Computed values

| Compound | Space group | Functional | Average Nb-site bond length (14 nearest neighbors) [Å] |
|---|---|---|---|
| ZrNbGe$_{2}$Si$_{2}$ | #5 | DFT-PBEsol | 2.950 |